DFT results

Formula & Method & Ideal work of separation [J/m2] & Shortest distance across the interface [angstrom] & Dipole potential step across the interface [eV] \\
\hline
PtS(101) on AlAs(100) & r²SCAN+rVV10 & 1.60 & 2.24 & -0.32 \\